First-principles data

compound & space group & system & method & remark & result & experimental value \\
\hline
Ta2MoTe6 & C2/m & - & rev-vdW-DF2 & - & volume 26.6 Å³/atom & - \\
In$_{2}$Al$_{6}$AsPSb$_{6}$ & Cm, monoclinic & -4.5% (001) biaxial strain & DFT-PBEsol & - & energy relative to the unstrained cell 43.40 meV/atom; mean in-plane stress, positive in tension -5.585 GPa & - \\
SrY$_{2}$Se$_{4}$ & P2/m, monoclinic & - & HSE12s & - & calculated smallest direct gap 2.111 eV & - \\
Na2GaI3 & C2/m & Immm order & DFT (r2SCAN) & - & volume 34.5 Å³/atom & - \\
Co$_{5}$Ni & Cmmm, orthorhombic & +1.6% uniaxial strain parallel to [100] & DFT-PBEsol & - & net magnetic moment 1.46 μB/atom & - \\
SnSSe & P63mc & - & r2SCAN+rVV10 & - & bulk modulus 35 GPa & - \\
BaCu3Si & P4/nmm & - & DFT-PBEsol & - & volume 18.3 Å³/atom & - \\
B2 CsBr & - & -2.4% (110) biaxial strain & GW (G₀W₀@r2SCAN) & - & calculated smallest direct gap 7.008 eV & unstrained CsBr (Pm-3m): band gap 7.18 eV \\
CsScH2P2O8 & P21/c, No. 14 & +1.5% uniaxial strain parallel to [100] & DFT-PBEsol & without LO-TO splitting & highest zone-center phonon frequency 3369 cm-1 & - \\
TaNb3Co2Si4 & C2 & - & DFT-PBEsol & - & elastic Debye temperature 561.9 K & - \\
Mg4SeSTe2 & Aem2, No. 39 & - & hybrid DFT (HSE06) & - & mean electron effective mass 0.21 m_e & - \\
Ti$_{2}$CuAl$_{2}$ & R3m, rhombohedral & +1% uniaxial strain parallel to [0001] & DFT (r2SCAN) & - & volume 15.8 Å³/atom & - \\
BaIn$_{2}$ & P6/mmm, hexagonal & - & PET-OMAD-S (machine-learned potential) & - & volume 33.1 Å³/atom & - \\
Ta2Co3Ir & R-3m & - & PET-OMat-S (machine-learned potential) & - & lowest optical phonon at the zone centre (negative if imaginary) -74.80 cm⁻¹ & - \\
CsMnVF$_{6}$ & P$\bar{3}$1c, trigonal & - & PBEsol+DMFT & - & largest lasting moment of a d shell in the paramagnet 4.916 μB; largest instantaneous moment of a d shell 4.924 μB & - \\
Ta$_{6}$W & R$\bar{3}$, rhombohedral & - & DFT (r2SCAN) & - & lattice constant a 12.27 Å; lattice constant c 2.857 Å; density 16.98 g/cm³; mean distance to the nearest neighbour 2.809 Å & - \\
NbRu$_{6}$Si$_{5}$ & Cmmm, orthorhombic & - & DFT-PBEsol & - & lowest optical phonon at the zone centre (negative if imaginary) 71.07 cm⁻¹ & - \\
InGa$_{2}$P$_{2}$Sb & Imm2, orthorhombic & +1% (010) biaxial strain & DFT-PBEsol & - & density of states within about 0.2 eV of the Fermi level 0.019 states/eV per atom; energy relative to the unstrained cell 1.879 meV/atom; mean in-plane stress, positive in tension 1.308 GPa & - \\
NaLiNb$_{2}$Te$_{4}$ & P$\bar{3}$m1, trigonal & - & DD-r2SCANH & - & calculated band gap 0.85 eV & - \\
Sn & P4$_{3}$2$_{1}$2, tetragonal & - & DFT (r2SCAN) & - & bulk modulus 37 GPa & Sn (β, I41/amd): bulk modulus 58 GPa \\
V2CO & P63/mmc & - & hybrid DFT (HSE06) & - & formation energy -1.26 eV/atom & - \\
Si$_{2}$C$_{3}$ & Imma, orthorhombic & +2.4% (010) biaxial strain & r2SCAN+D3(BJ)-ATM & - & calculated band gap 0.00 eV & - \\
LiCoCl3 & Cmc21 & spins alternating (001) planes & rev-vdW-DF2 & - & volume 21.1 Å³/atom & - \\
alpha-Ta & - & - & DFT-PBEsol & - & bulk modulus 211 GPa & bulk modulus 196 GPa (bcc) \\